| Compound | Space group | Case | Method | Result |
|---|---|---|---|---|
| PbCa<sub>2</sub>Br<sub>6</sub> | No. 12 | +2.4% biaxial strain parallel to (001), zero out-of-plane strain | r2SCAN+D3(BJ) | mean distance to the nearest neighbour 2.933 Å; shortest distance from Br to its first shell of neighbours 2.915 Å; longest distance from Br to its first shell of neighbours 3.056 Å |
| Co<sub>2</sub>GdSi<sub>2</sub> | No. 123 | same cell size and shape as GdIr<sub>2</sub>Si<sub>2</sub> | DFT (PBEsol) | mean distance to the nearest neighbour 2.486 Å; mean distance from the Co site to its 4 nearest neighbours 2.317 Å |
| Zn<sub>4</sub>Mg<sub>3</sub>S<sub>7</sub> | No. 160 | same cell size and shape as Mg<sub>3</sub>Zn<sub>4</sub>Se<sub>7</sub> | r2SCAN meta-GGA | mean distance to the nearest neighbour 2.474 Å; mean distance from the S site to its 4 nearest neighbours 2.505 Å |
| beta-gallium oxide | - | +2.4% biaxial strain parallel to (100), zero out-of-plane strain | r2SCAN meta-GGA | mean distance to the nearest neighbour 1.885 Å; shortest distance from O to its first shell of neighbours 1.858 Å; longest distance from O to its first shell of neighbours 2.138 Å |
| AlTa | No. 198 | same cell size and shape as TaSi | r2SCAN meta-GGA | mean distance to the nearest neighbour 2.628 Å; mean distance from the Al site to its 13 nearest neighbours 2.879 Å |
| CdMg<sub>7</sub>O<sub>8</sub> | No. 47 | same cell size and shape as Mg<sub>7</sub>ZnO<sub>8</sub> | r2SCAN meta-GGA | mean distance to the nearest neighbour 2.046 Å; mean distance from the Cd site to its 6 nearest neighbours 2.219 Å |
| CdCa<sub>3</sub>BaTe<sub>5</sub> | No. 8 | same cell size and shape as BaSrCa<sub>3</sub>Te<sub>5</sub> | DFT (PBEsol) | mean distance to the nearest neighbour 3.133 Å; mean distance from the Cd site to its 6 nearest neighbours 3.143 Å |
| Al<sub>7</sub>Ag | No. 12 | same cell size and shape as CuAl<sub>7</sub> | r2SCAN meta-GGA | mean distance to the nearest neighbour 2.770 Å; mean distance from the Ag site to its 12 nearest neighbours 2.790 Å |
| Mg4BiAsN6 | Cm | on the lattice of Mg4BiSbN6 | r2SCAN meta-GGA | mean distance to the nearest neighbour 1.980 Å; mean distance from the As site to its 4 nearest neighbours 1.839 Å |
| RhAgCs<sub>2</sub>F<sub>6</sub> | No. 225 | same cell size and shape as Cs<sub>2</sub>KRhF<sub>6</sub> | r2SCAN meta-GGA | mean distance to the nearest neighbour 2.306 Å; mean distance from the Ag site to its 6 nearest neighbours 2.514 Å |
| Zn<sub>2</sub>Hg<sub>2</sub>Se<sub>3</sub>Te | No. 6 | same cell size and shape as Cd<sub>2</sub>Zn<sub>2</sub>Se<sub>3</sub>Te | r2SCAN meta-GGA | mean distance to the nearest neighbour 2.523 Å; mean distance from the Hg site to its 4 nearest neighbours 2.672 Å |
| Si<sub>4</sub>C<sub>3</sub>Ge | No. 215 | +1% biaxial strain parallel to (001), zero out-of-plane strain | r2SCAN meta-GGA | mean distance to the nearest neighbour 2.007 Å; shortest distance from C to its first shell of neighbours 1.978 Å; longest distance from C to its first shell of neighbours 1.981 Å |
| Co<sub>2</sub>RbP<sub>2</sub> | No. 139 | same cell size and shape as CsCo<sub>2</sub>P<sub>2</sub> | DFT (PBEsol) | mean distance to the nearest neighbour 2.446 Å; mean distance from the Rb site to its 20 nearest neighbours 3.730 Å |
| Cr<sub>3</sub>Ta<sub>4</sub> | No. 191 | +3.6% uniaxial deformation along [0001], cell otherwise fixed | r2SCAN meta-GGA | mean distance to the nearest neighbour 2.616 Å; shortest distance from Cr to its first shell of neighbours 2.433 Å; longest distance from Cr to its first shell of neighbours 2.433 Å |
| CaSc2Se4 | I422 | on the lattice of CaAl2Se4 | r2SCAN meta-GGA | mean distance to the nearest neighbour 2.624 Å; mean distance from the Sc site to its 4 nearest neighbours 2.534 Å |
| Cu<sub>2</sub>PtIr | No. 99 | same cell size and shape as IrNiCu<sub>2</sub> | r2SCAN meta-GGA | mean distance to the nearest neighbour 2.478 Å; mean distance from the Pt site to its 12 nearest neighbours 2.629 Å |
| TaPt2 | Cmcm | +1.5% shear strain between [001] and [100] | r2SCAN meta-GGA | mean distance to the nearest neighbour 2.719 Å; shortest distance from Pt to its first shell of neighbours 2.719 Å; longest distance from Pt to its first shell of neighbours 3.193 Å |
| TiCuGe | P-62m | on the lattice of TiPdGe | r2SCAN meta-GGA | mean distance to the nearest neighbour 2.571 Å; mean distance from the Cu site to its 4 nearest neighbours 2.501 Å |
| Mo2Ru | Cmme | on the lattice of Mo2Ag | r2SCAN meta-GGA | mean distance to the nearest neighbour 2.714 Å; mean distance from the Ru site to its 14 nearest neighbours 2.918 Å |
| PbGe | Pmm2 | on the lattice of SnGe | r2SCAN meta-GGA | mean distance to the nearest neighbour 2.608 Å; mean distance from the Pb site to its 4 nearest neighbours 2.706 Å |
| HgSb<sub>2</sub>S<sub>2</sub>Cl<sub>2</sub> | No. 12 | same cell size and shape as HgSb<sub>2</sub>Se<sub>2</sub>Cl<sub>2</sub> | r2SCAN meta-GGA | mean distance to the nearest neighbour 2.712 Å; mean distance from the S site to its 3 nearest neighbours 2.620 Å |
| CrIn2SbO8 | Cmmm | on the lattice of MoIn2SbO8 | r2SCAN meta-GGA | mean distance to the nearest neighbour 1.952 Å; mean distance from the Cr site to its 6 nearest neighbours 1.919 Å |
| NaYIn2Cl6 | R3 | on the lattice of NaScIn2Cl6 | r2SCAN meta-GGA | mean distance to the nearest neighbour 2.718 Å; mean distance from the Y site to its 6 nearest neighbours 2.610 Å |
| 2H-MoTe2 | P63/mmc | +2% uniaxial strain along [0001], other dimensions held | r2SCAN+rVV10 | mean distance to the nearest neighbour 2.723 Å; shortest distance from Te to its first shell of neighbours 2.723 Å; longest distance from Te to its first shell of neighbours 2.723 Å |
| AsTe2 | C2/m | +1.5% shear strain between [001] and [010] | r2SCAN meta-GGA | mean distance to the nearest neighbour 2.683 Å; shortest distance from Te to its first shell of neighbours 2.612 Å; longest distance from Te to its first shell of neighbours 3.252 Å |
| Tl<sub>3</sub>La<sub>3</sub>S<sub>3</sub>TeSe<sub>2</sub> | No. 8 | +3.6% shear, axes [100] and [010] | r2SCAN meta-GGA | mean distance to the nearest neighbour 3.026 Å; shortest distance from S to its first shell of neighbours 2.855 Å; longest distance from S to its first shell of neighbours 2.913 Å |
| GeSi<sub>2</sub> | No. 119 | -3% biaxial strain parallel to (001), zero out-of-plane strain | r2SCAN meta-GGA | mean distance to the nearest neighbour 2.331 Å; shortest distance from Ge to its first shell of neighbours 2.345 Å; longest distance from Ge to its first shell of neighbours 2.350 Å |
| BaAu2Ga | R-3m | on the lattice of BaCu2Ga | r2SCAN meta-GGA | mean distance to the nearest neighbour 2.744 Å; mean distance from the Au site to its 6 nearest neighbours 2.722 Å |
| Zn<sub>2</sub>SrF<sub>6</sub> | No. 162 | +2% uniaxial deformation along [1-100], cell otherwise fixed | r2SCAN meta-GGA | mean distance to the nearest neighbour 2.081 Å; shortest distance from F to its first shell of neighbours 2.032 Å; longest distance from F to its first shell of neighbours 2.043 Å |
| Sn<sub>2</sub>AgAu<sub>2</sub> | No. 156 | same cell size and shape as Pd<sub>2</sub>AgSn<sub>2</sub> | r2SCAN meta-GGA | mean distance to the nearest neighbour 2.666 Å; mean distance from the Au site to its 11 nearest neighbours 2.910 Å |
| Y3AgGa2 | P4/mmm | on the lattice of Sc3AgGa2 | r2SCAN meta-GGA | mean distance to the nearest neighbour 2.901 Å; mean distance from the Y site to its first shell of neighbours 3.071 Å |
| V<sub>2</sub>MoC<sub>2</sub> | No. 166 | same cell size and shape as TiV<sub>2</sub>C<sub>2</sub> | r2SCAN meta-GGA | mean distance to the nearest neighbour 2.026 Å; mean distance from the Mo site to its 6 nearest neighbours 2.181 Å |